Computed values

1. IrCo$_2$Cu$_2$Al$_5$ in C2/m, monoclinic, Ga$_{Al}$ defect (next to 3 Al, 3 Co, 3 Cu and 2 Ir), 1 in 15: rVV10 average DOS within approximately ±0.4 eV of the Fermi level 0.473 states/eV per atom
2. CaCoGa4 in Pmma, neutral Ca vacancy, 24-atom cell: HSE average DOS within approximately ±0.4 eV of the Fermi level 0.334 states/eV per atom